formula, space group, theory, energy of mixing from Cd2Zn3S2Te3 and Cd2Zn3Se2Te3 in the R3m structure [meV/atom]
monoclinic Cd4Zn6Se3STe6, No. 8, GGA-PBEsol, 5.112